Relaxed structures from a DFT study of an extra C atom in amorphous Ta4N5

They can include metastable forms, forms that only their symmetry keeps from distorting, and reference structures, such as a clean host or a free molecule. Many lattices were held, and may come from another functional. Learned potentials proposed many of the starting structures, and made any amorphous part.

A cell of the glass with one added C atom (1 C, 65 N and 52 Ta atoms), relaxed in r2SCAN:
118
Lattice="10.8983 -0.045 0.0814 -0.0471 11.2938 0.0448 0.0775 0.0437 11.3738" pbc="T T T"
Ta 1.448 0.05 0.103
N 7.619 1.275 0.212
N 10.514 9.835 0.22
N 4.365 7.321 0.292
N 7.713 9.572 0.317
Ta 6.026 2.756 0.353
Ta 0.966 8.144 0.436
N 10.211 6.786 0.561
N 4.699 4.361 0.745
Ta 8.514 5.636 0.708
Ta 6.151 11.098 0.692
Ta 3.087 2.931 0.841
N 4.59 1.32 0.878
Ta 9.044 -0.028 0.951
Ta 6.473 8.061 1.032
N 2.281 9.631 1.112
N 4.89 9.539 1.192
N 9.703 3.901 1.384
N 1.39 4.133 1.53
Ta 9.223 8.431 1.498
N 1.928 1.244 1.786
Ta 0.084 2.365 1.781
Ta 3.575 11.048 2.031
N 1.667 7.172 2.097
Ta 3.602 8.144 2.116
N 7.258 5.179 2.238
N 9.126 1.444 2.479
N 6.444 2.749 2.519
Ta 5.321 4.573 2.747
N 8.851 10.161 2.659
Ta 8.394 3.532 2.946
N 4.032 6.186 2.873
N 5.898 11.17 2.851
Ta 2.253 5.333 3.01
N 3.53 3.466 3.076
N 6.083 7.823 3.112
N 9.458 7.593 3.313
Ta 0.44 8.115 3.617
Ta 6.971 9.754 3.589
Ta 2.352 1.943 3.733
Ta 7.829 6.56 3.651
N 3.12 0.175 3.897
N 0.316 1.944 3.898
Ta 9.728 0.19 4.011
Ta 6.583 1.415 3.995
N 9.114 4.939 4.144
N 2.96 8.285 4.147
N 0.142 10.024 4.098
N 1.013 6.072 4.484
N 5.855 5.259 4.657
Ta 4.764 7.166 4.682
N 8.074 2.58 4.812
N 7.817 11.085 4.903
N 5.026 1.713 5.028
N 5.492 9.243 5.136
Ta 3.664 9.987 5.052
Ta 4.334 3.728 5.202
Ta 10.041 5.827 5.641
N 2.415 2.68 5.714
N 8.118 6.863 5.685
Ta 1.916 4.749 5.84
N 10.675 7.847 5.821
Ta 1.989 7.57 5.861
N 10.234 0.403 6.026
Ta 0.488 2.218 6.037
Ta 0.117 9.887 6.225
N 10.849 4.036 6.315
N 2.101 9.571 6.334
Ta 6.691 5.548 6.562
N 5.512 7.141 6.584
Ta 7.655 2.735 6.685
N 5.748 3.492 6.889
Ta 4.892 1.264 6.995
N 4.194 10.693 7.071
Ta 8.458 11.157 7.147
Ta 8.929 8.05 7.165
N 6.776 0.878 7.286
N 2.071 6.065 7.346
Ta 5.384 9.005 7.306
N 8.306 4.54 7.408
N 7.326 9.451 7.446
Ta 4.033 6.333 7.792
N 10.029 6.263 7.886
N 8.976 1.933 7.968
N 0.732 2.286 8.101
N 0.498 10.73 8.196
N 3.779 2.133 8.411
Ta 10.077 3.924 8.403
Ta 2.303 9.569 8.381
N 6.103 5.641 8.595
Ta 0.852 6.722 8.738
C 3.93 8.168 8.827
Ta 5.364 3.609 8.898
N 3.637 4.697 9.127
Ta 8.153 6.13 9.111
Ta 2.264 3.164 9.243
Ta 10.362 1.152 9.303
N 0.86 4.684 9.252
N 8.812 8.072 9.294
N 8.71 10.99 9.3
Ta 7.184 1.187 9.39
Ta 10.271 9.536 9.455
Ta 7.194 9.415 9.629
N 1.069 8.527 9.697
N 7.102 3.227 9.947
Ta 5.614 7.149 9.949
N 2.79 10.776 9.888
N 5.688 10.893 9.919
Ta 4.209 1.035 10.218
N 9.336 4.818 10.24
Ta 4.279 9.408 10.598
N 2.265 1.861 10.708
N 1.808 6.469 10.81
Ta 3.554 5.566 10.916
Ta 8.957 2.91 10.993
N 7.165 6.496 11.046
Ta 0.373 5.088 11.314
N 10.572 1.354 11.41

A cell of the glass after its guest was taken out (65 N and 52 Ta atoms), relaxed in r2SCAN:
117
Lattice="10.8983 -0.045 0.0814 -0.0471 11.2938 0.0448 0.0775 0.0437 11.3738" pbc="T T T"
Ta 1.466 0.04 0.074
N 7.625 1.288 0.223
N 10.514 9.822 0.208
N 4.318 7.352 0.253
N 7.701 9.564 0.337
Ta 6.031 2.765 0.362
Ta 0.964 8.132 0.425
N 10.194 6.778 0.548
N 4.686 4.376 0.736
Ta 8.478 5.644 0.677
Ta 6.151 11.122 0.722
N 4.598 1.342 0.904
Ta 3.085 2.93 0.851
Ta 9.042 -0.027 0.952
Ta 6.472 8.036 1.035
N 2.31 9.619 1.071
N 4.92 9.543 1.239
N 9.681 3.911 1.379
N 1.377 4.123 1.531
Ta 9.226 8.423 1.51
N 1.905 1.234 1.774
Ta 0.072 2.368 1.768
Ta 3.564 11.065 1.999
N 1.663 7.17 2.092
Ta 3.598 8.138 2.107
N 7.241 5.183 2.229
N 9.111 1.452 2.482
N 6.433 2.758 2.539
N 8.861 10.161 2.661
Ta 5.306 4.571 2.751
Ta 8.382 3.538 2.939
N 4.02 6.194 2.876
N 5.943 11.176 2.866
Ta 2.242 5.345 2.988
N 3.519 3.464 3.088
N 6.098 7.817 3.109
N 9.503 7.57 3.318
Ta 7.861 6.565 3.637
Ta 0.472 8.119 3.626
Ta 6.997 9.754 3.605
Ta 2.345 1.933 3.711
N 3.124 0.168 3.88
N 0.313 1.936 3.899
Ta 9.729 0.201 4.009
Ta 6.592 1.409 4.011
N 9.112 4.941 4.14
N 0.133 10.027 4.086
N 2.955 8.301 4.154
N 1.031 6.064 4.498
N 5.823 5.265 4.644
Ta 4.786 7.187 4.668
N 8.077 2.589 4.817
N 7.825 11.088 4.916
N 5.029 1.663 5.059
N 5.501 9.253 5.136
Ta 3.667 10.008 5.059
Ta 4.35 3.697 5.225
Ta 10.043 5.831 5.641
N 2.422 2.679 5.696
N 8.117 6.865 5.679
Ta 1.927 4.745 5.824
N 10.693 7.841 5.824
Ta 2.026 7.607 5.921
N 10.229 0.414 6.034
Ta 0.491 2.226 6.014
Ta 0.097 9.887 6.194
N 10.857 4.043 6.298
N 2.073 9.625 6.276
Ta 6.679 5.524 6.559
N 5.508 7.125 6.56
Ta 7.667 2.721 6.694
N 5.761 3.453 6.885
Ta 4.905 1.228 7.028
N 4.182 10.627 7.14
Ta 8.937 8.04 7.173
Ta 8.476 11.154 7.178
N 6.786 0.848 7.311
N 2.053 6.006 7.332
Ta 5.425 8.97 7.288
N 8.321 4.542 7.39
N 7.325 9.429 7.447
Ta 4.029 6.284 7.744
N 10.051 6.274 7.893
N 8.972 1.936 7.999
N 0.724 2.309 8.091
N 0.535 10.763 8.224
Ta 2.217 9.635 8.307
N 3.773 2.111 8.413
Ta 10.085 3.946 8.396
N 6.098 5.653 8.576
Ta 0.907 6.729 8.752
Ta 5.364 3.598 8.888
N 3.637 4.672 9.111
Ta 8.127 6.149 9.107
Ta 2.259 3.151 9.237
Ta 10.359 1.158 9.289
N 0.859 4.692 9.272
N 8.821 8.075 9.308
N 8.718 10.966 9.318
Ta 7.181 1.184 9.41
Ta 10.282 9.52 9.469
N 1.144 8.549 9.692
Ta 7.181 9.407 9.655
N 7.095 3.225 9.949
Ta 5.543 7.206 9.9
N 2.811 10.766 9.87
N 5.693 10.886 9.962
Ta 4.217 1.041 10.242
N 9.321 4.828 10.233
N 2.257 1.867 10.708
Ta 4.249 9.472 10.718
N 1.783 6.464 10.817
Ta 3.556 5.577 10.873
Ta 8.965 2.918 10.982
N 7.101 6.509 11.018
Ta 0.365 5.077 11.324
N 10.57 1.348 11.406

A cell of the glass with one added C atom (1 C, 65 N and 52 Ta atoms), relaxed in r2SCAN:
118
Lattice="11.1636 0.2478 0.2012 0.2435 11.2191 0.0495 0.196 0.0477 11.1104" pbc="T T T"
N 1.574 8.751 0.13
Ta 1.351 3.382 0.228
N 5.839 4.288 0.22
Ta 11.334 10.565 0.29
N 0.359 1.321 0.42
N 3.057 4.618 0.592
N 7.859 9.669 0.575
N 5.246 6.848 0.654
N 5.857 1.414 0.826
Ta 3.59 8.373 0.785
Ta 4.431 2.894 0.99
N 0.31 5.156 1.016
Ta 7.089 5.733 1.015
N 10.292 8.827 1.112
Ta 6.409 8.371 1.529
N 3.72 10.638 1.506
N 8.897 4.782 1.565
Ta 2.025 0.924 1.74
N 2.364 6.975 1.717
N 8.04 0.694 2.106
N 0.87 10.558 2.056
N 1.494 2.976 2.209
Ta 0.905 8.381 2.166
Ta 10.201 1.034 2.325
Ta 10.031 6.654 2.319
Ta 9.008 9.816 2.332
Ta 1.882 5.165 2.527
N 4.579 8.328 2.672
N 4.072 2.309 2.755
Ta 6.301 1.496 2.864
N 6.729 6.426 2.869
N 6.617 3.499 3.333
N 7.18 9.27 3.26
Ta 8.552 4.104 3.419
N 3.755 5.181 3.464
N 9.918 8.289 3.542
Ta 3.859 10.068 3.452
N 9.829 2.629 3.61
N 5.097 0.154 3.679
Ta 3.218 7.236 3.822
Ta 0.694 2.573 3.953
N 2.075 8.895 4.025
N 10.075 10.959 3.97
Ta 7.895 7.486 4.148
Ta 1.187 10.819 4.121
N 0.788 4.617 4.179
Ta 5.676 5.184 4.261
N 9.321 5.818 4.258
N 7.307 0.96 4.716
Ta 3.944 1.656 4.706
Ta 6.702 10.261 4.925
Ta 9.155 1.328 5.341
N 2.196 2.626 5.321
Ta 2.755 4.649 5.338
Ta 10.172 9.368 5.252
N 3.041 11.151 5.307
N 5.018 9.322 5.381
Ta 6.46 2.762 5.528
N 11.24 1.242 5.598
N 4.617 3.753 5.583
N 6.57 6.535 5.638
Ta 10.919 5.989 5.731
N 8.215 8.964 5.688
N 8.551 3.249 5.76
C 3.279 6.725 5.94
N 11.414 7.823 5.915
Ta 8.136 5.231 6.074
Ta 1.994 8.553 6.289
N 5.064 1.298 6.461
Ta 5.045 7.713 6.54
Ta 1.66 1.143 6.666
N 1.125 4.985 6.793
Ta 4.21 10.615 7.118
N 9.427 6.457 7.224
N 10.472 9.697 7.324
Ta 8.418 10.089 7.343
N 8.577 0.853 7.455
N 1.849 10.418 7.537
Ta 4.279 3.312 7.622
N 3.723 8.724 7.643
N 6.334 10.276 7.55
Ta 8.777 2.925 7.851
N 7.418 4.619 7.938
Ta 6.42 1.116 8.006
Ta 2.7 5.931 7.952
N 2.6 2.348 8.109
N 1.428 7.678 8.089
Ta 10.57 7.837 8.165
N 0.287 1.556 8.321
Ta 0.922 3.65 8.306
N 6.103 7.606 8.395
Ta 7.784 6.613 8.52
N 4.41 5.008 8.648
Ta 11.047 11.102 8.559
N 8.623 8.638 8.954
N 5.357 2.437 9.137
N 10.082 3.996 9.075
Ta 2.37 9.226 9.227
N 3.835 10.952 9.253
Ta 6.664 9.227 9.514
Ta 6.788 3.65 9.577
Ta 1.989 1.086 9.69
N 1.437 4.944 9.673
N 6.768 11.272 9.848
N 3.325 7.272 10.001
N 8.242 2.411 10.07
N 10.828 7.144 10.119
N 9.954 11.288 10.209
Ta 10.298 2.234 10.294
N 8.306 6.008 10.345
Ta 4.487 5.713 10.59
Ta 10.276 5.233 10.777
Ta 1.537 6.654 10.942
Ta 4.895 11.354 10.942
Ta 9.069 8 10.974
N 3.246 1.89 11.12
N 5.489 9.339 11.114
Ta 7.969 0.58 11.226

A cell of the glass after its guest was taken out (65 N and 52 Ta atoms), relaxed in r2SCAN:
117
Lattice="11.1636 0.2478 0.2012 0.2435 11.2191 0.0495 0.196 0.0477 11.1104" pbc="T T T"
N 1.564 8.743 0.105
Ta 1.335 3.389 0.222
N 5.87 4.269 0.254
Ta 11.329 10.573 0.288
N 0.37 1.343 0.413
N 7.881 9.712 0.643
N 3.061 4.606 0.662
N 5.275 6.889 0.68
Ta 3.575 8.386 0.725
N 5.879 1.388 0.82
Ta 4.44 2.864 0.968
N 0.285 5.141 1.003
Ta 7.07 5.776 1.027
N 10.283 8.839 1.12
N 3.725 10.683 1.437
N 8.883 4.804 1.546
Ta 6.42 8.474 1.478
Ta 2.034 0.965 1.734
N 2.369 6.978 1.788
N 0.876 10.587 2.05
N 8.073 0.728 2.124
N 1.482 3.002 2.233
Ta 0.909 8.417 2.163
Ta 10.212 1.065 2.333
Ta 10.024 6.688 2.321
Ta 9.016 9.839 2.369
Ta 1.813 5.095 2.513
N 4.631 8.446 2.592
N 4.067 2.312 2.736
Ta 6.325 1.486 2.862
N 6.756 6.364 2.917
N 7.178 9.258 3.281
N 6.627 3.44 3.384
Ta 8.523 4.149 3.405
Ta 3.851 10.163 3.396
N 9.943 8.312 3.543
N 9.837 2.689 3.631
N 3.572 5.275 3.586
N 5.11 0.164 3.707
Ta 3.451 7.328 3.69
Ta 0.701 2.569 4.008
N 2.161 8.881 4.016
N 10.084 10.986 3.984
Ta 1.195 10.82 4.122
Ta 7.924 7.486 4.154
N 0.885 4.653 4.257
N 9.364 5.827 4.269
Ta 5.642 5.339 4.413
Ta 3.937 1.687 4.697
N 7.302 0.925 4.766
Ta 6.653 10.233 4.994
Ta 10.205 9.383 5.239
Ta 9.165 1.343 5.34
N 4.938 9.214 5.266
N 3.05 11.175 5.298
N 2.229 2.706 5.385
Ta 6.452 2.769 5.488
Ta 2.817 4.735 5.476
N 11.249 1.253 5.621
N 4.642 3.755 5.588
N 0.261 7.553 5.609
N 6.666 6.563 5.682
N 8.231 8.997 5.684
N 8.517 3.218 5.796
Ta 10.956 5.962 5.808
Ta 8.195 5.219 6.085
Ta 1.93 8.58 6.205
Ta 4.92 7.546 6.328
N 5.04 1.335 6.481
Ta 1.676 1.144 6.667
N 1.248 5.058 6.865
Ta 4.176 10.527 7.063
N 9.447 6.478 7.259
N 10.459 9.654 7.338
Ta 8.403 10.035 7.384
N 6.284 10.258 7.405
N 8.604 0.821 7.453
N 3.638 8.596 7.51
N 1.811 10.375 7.476
Ta 4.277 3.291 7.64
Ta 8.776 2.917 7.876
Ta 6.415 1.072 7.992
N 7.459 4.624 7.957
N 1.43 7.601 8.022
N 2.6 2.344 8.122
Ta 2.742 5.903 8.224
Ta 10.589 7.823 8.216
N 0.298 1.542 8.319
Ta 0.923 3.641 8.303
N 6.013 7.512 8.273
Ta 7.749 6.61 8.491
Ta 11.004 11.108 8.535
N 4.5 4.891 8.811
N 8.516 8.624 8.95
N 10.092 4.003 9.099
N 5.333 2.321 9.168
Ta 2.343 9.181 9.158
N 3.821 10.896 9.191
Ta 6.485 9.158 9.308
Ta 6.702 3.641 9.538
Ta 1.984 1.052 9.678
N 1.531 4.923 9.671
N 6.819 11.2 9.786
N 3.322 7.229 9.984
N 8.212 2.431 10.06
N 10.826 7.131 10.152
N 9.948 11.293 10.206
Ta 10.295 2.244 10.302
N 8.276 6.078 10.345
Ta 4.524 5.677 10.679
Ta 4.676 0.149 10.811
Ta 10.195 5.238 10.819
Ta 1.548 6.657 10.994
Ta 9.039 8.058 10.962
N 3.232 1.896 11.089
N 5.485 9.36 11.059
Ta 7.97 0.611 11.236

A cell of the glass after its guest was taken out (65 N and 52 Ta atoms), relaxed in r2SCAN:
117
Lattice="11.1636 0.2478 0.2012 0.2435 11.2191 0.0495 0.196 0.0477 11.1104" pbc="T T T"
N 1.569 8.761 0.104
Ta 1.335 3.405 0.233
N 5.892 4.262 0.247
Ta 11.329 10.587 0.3
N 0.36 1.363 0.434
N 7.883 9.733 0.634
N 3.079 4.612 0.681
N 5.301 6.892 0.666
Ta 3.581 8.387 0.694
N 5.877 1.378 0.813
Ta 4.447 2.858 0.973
N 0.31 5.167 1.031
Ta 7.089 5.781 1.021
N 10.285 8.85 1.125
Ta 6.421 8.493 1.437
N 3.716 10.701 1.408
N 8.903 4.804 1.524
Ta 2.032 0.987 1.743
N 2.384 7.006 1.801
N 8.072 0.727 2.127
N 0.877 10.597 2.054
N 1.486 3.027 2.244
Ta 0.917 8.426 2.163
Ta 10.204 1.077 2.341
Ta 10.034 6.698 2.312
Ta 9.01 9.836 2.37
Ta 1.845 5.119 2.526
N 4.638 8.477 2.533
N 4.057 2.294 2.738
Ta 6.318 1.45 2.858
N 6.783 6.286 2.937
N 7.17 9.226 3.273
N 6.632 3.389 3.393
Ta 8.514 4.16 3.373
Ta 3.831 10.171 3.358
N 9.947 8.304 3.547
N 9.824 2.703 3.648
N 3.589 5.343 3.614
N 5.098 0.139 3.723
Ta 3.558 7.385 3.764
Ta 0.692 2.587 4.021
N 2.169 8.877 4.009
N 10.083 10.982 3.977
Ta 1.191 10.825 4.125
Ta 7.935 7.479 4.158
N 0.918 4.675 4.261
N 9.381 5.807 4.267
Ta 5.672 5.34 4.451
Ta 3.921 1.669 4.701
N 7.291 0.878 4.768
Ta 6.607 10.19 5.004
N 4.877 9.081 5.152
Ta 10.213 9.377 5.24
N 3.038 11.172 5.303
Ta 9.158 1.302 5.355
N 2.229 2.713 5.392
Ta 6.451 2.753 5.464
Ta 2.833 4.75 5.49
N 11.249 1.259 5.61
N 4.645 3.751 5.59
N 0.271 7.544 5.649
N 6.706 6.556 5.706
N 8.233 8.992 5.664
N 8.472 3.161 5.822
Ta 10.958 5.939 5.82
Ta 8.227 5.173 6.086
Ta 1.941 8.591 6.209
Ta 4.936 7.527 6.38
N 5.04 1.339 6.48
Ta 1.663 1.153 6.689
N 1.276 5.085 6.874
Ta 4.153 10.56 7.08
N 9.445 6.486 7.26
N 10.457 9.655 7.337
N 6.269 10.225 7.349
N 8.599 0.821 7.441
Ta 8.405 10.031 7.359
N 3.657 8.632 7.518
N 1.793 10.38 7.472
Ta 4.254 3.253 7.635
Ta 8.819 2.934 7.89
Ta 6.421 1.044 7.978
N 7.479 4.619 7.961
N 1.46 7.608 8.025
N 2.548 2.366 8.129
Ta 2.749 5.882 8.24
Ta 10.616 7.825 8.186
N 0.226 1.563 8.309
Ta 0.868 3.661 8.284
N 6.012 7.486 8.303
Ta 7.766 6.601 8.494
Ta 11.003 11.102 8.542
N 4.495 4.847 8.824
N 8.518 8.628 8.932
N 5.316 2.283 9.161
N 10.067 4.006 9.171
Ta 2.336 9.207 9.157
N 3.783 10.936 9.167
Ta 6.491 9.149 9.299
Ta 6.672 3.628 9.513
Ta 1.94 1.094 9.701
N 1.476 4.928 9.691
N 6.8 11.193 9.758
N 8.187 2.402 10.014
N 3.327 7.217 9.996
N 10.842 7.175 10.14
N 9.947 11.295 10.215
Ta 10.272 2.241 10.33
N 8.306 6.099 10.339
Ta 4.54 5.665 10.685
Ta 4.649 0.168 10.778
Ta 10.242 5.283 10.812
Ta 1.54 6.67 10.993
Ta 9.046 8.074 10.951
N 5.481 9.373 11.032
N 3.225 1.923 11.091
Ta 7.957 0.615 11.235

A cell of the glass with one added C atom (1 C, 65 N and 52 Ta atoms), relaxed in r2SCAN:
118
Lattice="11.4578 0.0755 -0.0784 0.0746 11.0263 -0.0759 -0.0789 -0.076 11.0974" pbc="T T T"
N 3.561 3.173 -0.033
Ta 6.345 7.712 0.099
Ta 4.363 5.245 0.222
Ta 10.667 4.754 0.276
N 0.237 6.571 0.336
Ta 9.732 10.11 0.303
Ta 0.792 8.596 0.463
N 8.1 8.611 0.547
Ta 3.714 8.663 0.668
Ta 5.487 2.599 0.777
N 3.75 10.628 0.764
N 6.757 0.834 0.861
N 1.57 1.596 1.026
N 6.28 5.922 1.072
N 10.429 0.995 1.163
N 1.115 4.145 1.212
Ta 9.907 7.48 1.198
Ta 8.53 1.959 1.264
Ta 8.172 5.03 1.636
N 2.4 7.828 1.834
N 5.539 8.727 1.886
N 0.944 10.004 1.884
N 6.844 3.324 2.029
N 9.808 3.755 1.968
N 3.439 5.278 2.024
Ta 1.407 6.056 1.979
Ta 2.842 3.296 2.14
Ta 5.397 10.991 2.072
N 4.142 1.689 2.178
Ta 0.047 2.518 2.172
N 9.651 9.468 2.327
Ta 2.379 0.288 2.5
Ta 7.652 8.837 2.601
N 8.563 6.95 2.787
Ta 5.575 4.861 2.895
Ta 10.957 10.957 2.987
N 8.854 1.5 3.334
Ta 10.134 5.246 3.488
Ta 1.439 8.758 3.493
N 6.655 10.253 3.608
N 7.709 4.877 3.717
N 4.258 10.754 3.744
N 0.643 6.139 3.752
N 5.401 6.551 4.04
Ta 10.261 8.068 3.984
Ta 7.296 2.78 4.058
Ta 5.167 8.636 4.082
N 2.808 3.433 4.154
N 11.28 3.579 4.187
C 1.314 10.822 4.228
Ta 4.478 1.915 4.268
Ta 1.354 1.997 4.627
Ta 7.542 6.846 4.725
N 3.197 8.524 4.724
N 8.491 8.792 4.735
N 5.414 3.785 4.752
Ta 9.933 2.057 4.969
N 9.73 6.377 5.302
Ta 3.076 10.542 5.32
Ta 7.712 10.593 5.298
Ta 1.06 4.952 5.405
N 0.487 8.364 5.382
N 6.468 1.51 5.685
N 8.535 3.352 5.72
N 6.018 8.134 5.85
Ta 11.428 10.497 5.797
N 3.063 1.554 5.866
N 2.957 5.684 5.861
N 9.353 0.327 6.012
Ta 5.111 6.228 6.118
Ta 3.359 3.604 6.188
Ta 2.292 7.472 6.212
N 0.185 1.52 6.293
N 7.071 5.658 6.333
Ta 6.519 3.583 6.562
Ta 10.982 7.318 6.822
Ta 9.209 4.933 6.892
N 11.31 4.859 6.889
N 1.858 10.197 6.996
N 7.282 10.14 7.144
N 4.508 10.595 7.113
N 4.819 4.586 7.438
N 4.103 7.55 7.545
N 10.695 9.397 7.528
Ta 5.949 0.991 7.687
Ta 0.202 2.906 7.756
Ta 5.588 9.125 7.757
Ta 2.98 0.899 7.885
Ta 9.238 10.821 7.922
N 1.236 7.443 8.041
N 2.315 2.947 8.13
N 9.493 6.683 8.051
N 7.953 4.156 8.31
N 10.461 1.253 8.53
Ta 1.03 9.512 8.715
N 7.68 1.184 8.893
Ta 4.278 3.376 8.909
Ta 2.966 7.068 9.088
Ta 9.079 2.662 9.213
N 4.589 1.29 9.34
N 1.778 0.337 9.423
N 6.983 6.905 9.396
N 8.688 9.662 9.513
Ta 8.793 7.596 9.569
N 11.072 3.507 9.702
N 2.831 5.169 9.662
N 5.746 9.29 9.797
Ta 7.331 4.958 9.969
Ta 7.053 10.765 10.086
N 2.275 8.641 10.163
Ta 1.601 3.696 10.287
N 5.704 3.913 10.347
N 11.341 10.131 10.26
Ta -0.052 1.129 10.486
N 4.348 7.061 10.642
Ta 2.972 1.063 10.795
N 8.968 5.977 10.925
N 8.38 3.429 10.995

A cell of the glass after its guest was taken out (65 N and 52 Ta atoms), relaxed in r2SCAN:
117
Lattice="11.4578 0.0755 -0.0784 0.0746 11.0263 -0.0759 -0.0789 -0.076 11.0974" pbc="T T T"
Ta 6.357 7.662 0.047
Ta 4.311 5.283 0.223
Ta 10.85 4.942 0.306
Ta 9.694 10.127 0.262
N 0.268 6.73 0.374
Ta 5.622 2.617 0.484
N 8.054 8.626 0.532
Ta 0.82 8.712 0.59
Ta 3.731 8.665 0.73
N 3.716 10.623 0.835
N 6.756 0.81 0.852
N 1.587 1.673 0.979
N 10.476 1.03 1.142
N 6.243 5.942 1.129
Ta 8.549 1.889 1.218
N 1.187 4.197 1.25
Ta 9.877 7.526 1.166
Ta 8.111 4.974 1.616
N 9.819 3.768 1.758
N 2.403 7.912 1.926
N 5.526 8.749 1.873
N 6.76 3.301 2.037
N 4.286 1.797 2.14
N 3.484 5.29 2.079
Ta 1.419 6.105 2.054
N 0.887 10.138 2.088
Ta 5.398 11.039 2.073
Ta 0.09 2.574 2.158
Ta 2.867 3.288 2.156
N 9.597 9.451 2.329
Ta 2.382 0.34 2.562
Ta 7.625 8.807 2.603
N 8.543 6.912 2.743
Ta 5.52 4.849 2.886
Ta 10.715 11.035 2.966
N 8.889 1.44 3.318
Ta 10.08 5.221 3.419
Ta 1.401 8.814 3.587
N 6.629 10.23 3.617
N 7.795 4.824 3.686
N 4.207 10.785 3.692
N 0.619 6.208 3.799
Ta 7.352 2.74 4.025
N 5.419 6.532 4.043
Ta 10.273 7.971 3.952
N 11.271 3.571 4.102
Ta 5.14 8.62 4.119
N 2.863 3.449 4.178
Ta 4.509 1.939 4.303
Ta 1.405 2.023 4.622
N 5.508 3.769 4.719
Ta 7.559 6.817 4.702
N 8.52 8.745 4.734
N 3.178 8.527 4.763
Ta 10.006 2.055 4.995
N 9.741 6.352 5.314
Ta 7.706 10.52 5.299
Ta 3.008 10.583 5.288
Ta 0.979 4.939 5.419
N 0.49 8.383 5.401
N 6.491 1.496 5.662
N 8.534 3.315 5.698
N 2.908 5.655 5.846
N 6.015 8.122 5.846
Ta 11.465 10.49 5.77
N 3.039 1.564 5.893
N 9.339 0.29 5.966
Ta 5.114 6.185 6.122
N 0.205 1.505 6.244
Ta 3.314 3.616 6.227
Ta 2.298 7.438 6.23
N 7.085 5.649 6.325
Ta 6.54 3.553 6.542
Ta 9.228 4.915 6.838
N 11.297 4.715 6.891
Ta 10.952 7.46 6.857
N 1.816 10.276 6.989
N 7.274 10.088 7.146
N 4.499 10.571 7.106
N 4.817 4.548 7.385
N 4.078 7.503 7.548
N 10.699 9.422 7.535
Ta 5.956 0.969 7.645
Ta 0.238 2.83 7.815
Ta 5.565 9.096 7.751
Ta 3.004 0.859 7.922
Ta 9.247 10.823 7.889
N 1.224 7.497 8.037
N 9.57 6.624 8.089
N 2.341 2.935 8.167
N 8.014 4.111 8.266
N 10.495 1.237 8.534
Ta 1.078 9.546 8.736
N 7.687 1.136 8.826
Ta 4.317 3.294 8.887
Ta 2.917 7.097 9.135
Ta 9.064 2.593 9.25
N 4.716 1.278 9.408
N 6.99 6.896 9.379
N 1.852 0.32 9.501
N 8.679 9.631 9.476
Ta 8.819 7.568 9.574
N 11.02 3.5 9.78
N 2.658 5.253 9.774
N 5.724 9.284 9.792
Ta 7.372 4.92 9.89
Ta 7.038 10.744 10.05
N 5.61 4.175 10.218
N 2.252 8.654 10.234
Ta 1.599 3.627 10.306
N 11.346 10.113 10.299
Ta -0.043 1.085 10.489
N 4.338 7.096 10.647
Ta 3.094 1.078 10.863
N 8.012 3.23 10.943
N 3.551 3.121 11.017
N 8.944 5.901 10.952
